Calculated properties

1. am-InGaZnO4, O atom (bonded to 2 In and 1 Zn at 1.85 to 2.09 Å), defect-free, melt-quenched sample 7: r2SCAN (remark: such values missed their lab check; a learned potential made the glass) C_Q(¹⁷O) 3.60 MHz, asymmetry η_Q of the quadrupole coupling tensor 0.59
2. H-covered Si(110) with one adatom bound to each topmost Si, etch step (*Si)(*SiH)SiF2 + HF(g) + H2O(g) → (*Si)SiF3 + *SiH2 + H2O(g) (HF breaking the Si-Si chain bond, with H2O as the proton's relay; once the site has reacted with 1 HF), computational cell spanning 1.25 nm² in the surface plane: HSE06-D3(BJ)//r2SCAN+rVV10 with a CCSD(T) cluster correction (remark: not checked against measurements) pre-reaction coadsorption energy of the two molecules (negative values indicate binding) -0.68 eV, overall reaction energy (isolated reactants to isolated products) -0.64 eV, adsorbed product complex energy with respect to the isolated reactants -0.84 eV, energy required to desorb the volatile reaction product 0.21 eV
3. gaseous Rh(EtCp)(C2H4)⁺, cation of: (ethylcyclopentadienyl)(ethylene)rhodium: ωB97M-V//ωB97X-D3(BJ) multiplicity of the most stable spin state 2
4. a-Ta2O5 with a surface OH coverage of 4.7 per nm², reaction [C4H9S]* + Ru(tmm)(CO)3 → [C4H9S]Ru(tmm)(CO)2* + CO (Ru(tmm)(CO)3 = tricarbonyl(trimethylenemethane)ruthenium) at a full inhibitor layer of butanethiol (bound by BuSH + OH* → C4H9S* + H2O; 3.1 per nm²), cell footprint 1.27 nm²: optB88-vdW//r2SCAN+rVV10 (remark: not checked against measurements; one patch of a glass that a learned potential made; the slab has a lower form) ΔE_r for forming the adsorbed products from the non-interacting reactants 0.71 eV, overall reaction energy, separated reactants to separated products 0.87 eV
5. adsorbate-free Co(0001), surface Co atom (bonded to 9 Co, and to C of the adsorbate; 0.1 Å above the adsorbate-free surface's top heavy atom; one of 3 alike) beside intact adsorbed benzene, coverage = 1.19/nm2: r2SCAN ΔSCF on r2SCAN+rVV10 geometries (remark: its lab check passed, but had no case like this; its calibration, in a metal, may not carry over; about the mean of a spin-split line) Fermi-referenced Co 2p3/2 XPS binding energy calibrated to a single measured peak 778.39 eV
6. β-Si3N4(0001) with 6.0 OH/nm² and 6.0 NH/nm², reaction O-[C4H12NSi]* + MoO2Cl2 → O-MoOCl2(O[C4H12NSi])* at a full inhibitor layer of bis(dimethylamino)dimethylsilane (bound by SiMe2(NMe2)2 + H* → SiC4H12N* + C2H7N; 2.0 per nm²), surface cell area 1.50 nm², p = 10 Pa: transition-state theory on optB88-vdW//r2SCAN+rVV10 (remark: not checked against measurements; from a constrained structure, not a true saddle; the slab has a lower form; with estimated vibrations) log10 of the site-normalized net reaction rate in s⁻¹ at 250 °C, with competing channels neglected -18.2, log10 of the site-normalized net reaction rate in s⁻¹ at 400 °C, with competing channels neglected -14.5, log10 of the site-normalized net reaction rate in s⁻¹ at 550 °C, with competing channels neglected -12.2
7. O vacancy near the interface of SiO2 on the (0001) and (000-1) faces of 4H-SiC, 4.3 Å into the amorphous SiO2 from interface 2, the C face, (000-1), of 4H-SiC against SiO2, at a site bonded to 2 Si, Fermi level at the VBM of 4H-SiC, against O2 molecules: HISS (remark: one site in one model; not checked against measurements) formation energy of the 0 charge state 6.17 eV
8. C6H6 on Si-terminated C54 TiSi2(111) with 17.6 preadsorbed Si atoms per nm², 1.82 nm² of surface per periodic cell: rev-vdW-DF2 (remark: the layer is metastable) Bader net charge Q_ads -0.01 e, ΔΦ_ads -0.13 eV, wavenumber of the stiffest harmonic adsorbate mode 3096 cm^-1
9. the aqueous conversion of [Cu(OH)(H2O)5]⁺ (octahedral, doublet) to [Cu(OH)(H2O)4]⁺ (square pyramidal, doublet), balanced by liquid water: PBE0-D3(BJ)/SMD//B3LYP-D4 with no outer waters (remark: not checked against measurements) Gibbs energy change under standard-state conditions at 25 °C -1.6 kJ mol⁻¹
10. bis(1-dimethylamino-2-methyl-2-propoxo)nickel adsorbed on hydroxylated α-Al2O3(0001), with 15.3 bridging OH per nm², associative (non-dissociative) adsorption at 0.73 nm⁻²: rev-vdW-DF2//r2SCAN+rVV10 (remark: not checked against measurements) adsorption energy, defined as E(adsorbate/surface) − E(surface) − E(free adsorbate) -1.08 eV
11. CH2NH* dissociation to CHNH* + H* on the (110) face of the γ phase of TiAl, Al-terminated: rev-vdW-DF2 (remark: not checked against measurements) energy change of the surface reaction, each species adsorbed on its own -0.42 eV
12. loss of NH2⁺ from gaseous VO(NH2)2⁺ to leave neutral VO(NH2): ωB97M-V//ωB97X-D3(BJ) (remark: not checked against measurements; unsure, as CCSD(T) disagrees) reaction energy for dissociation at 0 K 7.04 eV
13. tantalum in Im-3m, No. 229, [-1-11] shear on (112) at fixed hydrostatic p = 4 GPa, other σ_ij relaxed, σ and ε taken with respect to the unsheared state at p: r2SCAN Cauchy shear stress at 1.4% shear strain 0.83 GPa, Cauchy shear stress at 3.5% shear strain 2.12 GPa, Cauchy shear stress at 7% shear strain 4.10 GPa, Cauchy shear stress at 10.5% shear strain 5.60 GPa, Cauchy shear stress at 14% shear strain 6.16 GPa
14. boron arsenide in F-43m, No. 216, ISF lying in the (111) plane, biaxially compressed by 2% in the plane: r2SCAN (remark: not checked against measurements) fault energy per unit area 14.7 mJ/m²
15. Co(CH2CHCH)(CO)3 adsorbed on CoAl(110) exposing both Al and Co atoms: rev-vdW-DF2 (remark: the program warned about an electronic state; some starts fell apart, so it may be short-lived) Bader net charge Q_ads -1.89 e, work function shift on adsorption at 1 adsorbate per 1.6 nm² 0.24 eV, wavenumber of the stiffest harmonic adsorbate mode 3020 cm^-1
16. AbA CbC configuration of the heterobilayer formed by H-MoSTe (bottom-up atomic sequence Te/Mo/S) over WSe2, site letters run upward, cations lowercase and anions uppercase, layers constrained to equal in-plane lattice constants: optB86b-vdW (remark: not checked against measurements) calculated VBM–CBM gap 1.01 eV
17. gas-phase reaction BH2Br → BH2 + Br: ωB97M(2)//PBE0-D3(BJ) (remark: not checked against measurements) reaction enthalpy at 298 K 446.6 kJ mol⁻¹
18. ScNiGe in Pnma, No. 62, r2SCAN-relaxed structure, b < a < c: r2SCAN with spin–orbit coupling specific Sharvin conductance, (111) plane 0.511 ×10¹⁵ S/m²
19. α-aluminum fluoride, interstitial Cr (Cr_i), best-case growth conditions for incorporation, μ_Cr = 0 eV with the elemental standard state as zero: r2SCAN with HSE06 band edges (remark: a lower state may be missing; an unsure finite-size correction; not checked against measurements) ΔE_f(q = +4) with the Fermi energy at the VBM -11.50 eV, ΔE_f(q = +2) with the Fermi energy at the VBM -8.50 eV, formation energy ΔE_f with the Fermi level at the center of the bandgap 2.01 eV
20. gas-phase dissociative electron attachment e⁻ + PhOMe → C7H7O (SMILES [CH2]Oc1ccccc1) + H⁻, parent molecule: anisole: CCSD(T)//ωB97X-D3(BJ) (remark: not checked against measurements) thermochemical onset at 0 K 3.42 eV
21. gas-phase reaction AlI3 + H2O → AlI2(OH) + HI: ωB97M-V//PBE0-D3(BJ) (remark: not checked against measurements) reaction enthalpy at 298 K 5.7 kJ mol⁻¹, free energy change ΔG for the reaction at 298 K, 1 bar 2 kJ mol⁻¹, free energy change ΔG for the reaction at 500 K, 1 bar -2 kJ mol⁻¹, free energy change ΔG for the reaction at 700 K, 1 bar -7 kJ mol⁻¹
22. adsorbate-free W(110), reaction TiCl4 → TiCl3* + Cl* (dissociative adsorption), cell cross-section 1.13 nm² parallel to the surface: r2SCAN+rVV10 (remark: this method missed its lab check on barriers; a lower path may exist; no saddle was found) activation energy relative to the initial point of the path 0.00 eV
23. non-crystalline SiCN hydrogenated to 21 at.% H (cell formula Si46N32C26H28), one Xe atom, deepest energy well in a single cell, centered 2.35 Å from the closest atom of the undisturbed matrix, with a closest contact of 2.47 Å between Xe and H: rev-vdW-DF2 on r2SCAN+rVV10 geometries (remark: not checked against measurements; the glass is a bond-switching model; bonds of the glass change; counted from a lower form of the glass) incorporation energy relative to the isolated gas species (negative if bound) -0.17 eV
24. 4H-silicon carbide, Cr substituting for Si (Cr_Si), 4H polytype, charge +1, spin 1/2, on the hexagonal site of Si, about C1 symmetry, nucleus: Si with 4 C at 1.87 to 1.91 Å, 3.1 Å from the atom with the most spin, the lower in isotropic coupling's size of 2 such: DD-PBE0 on HSE06 geometries (remark: the isotropic part lacks core polarization) isotropic HFCC of ²⁹Si -11.1 MHz, anisotropic ²⁹Si hyperfine constant b (A∥ = a + 2b) -1.04 MHz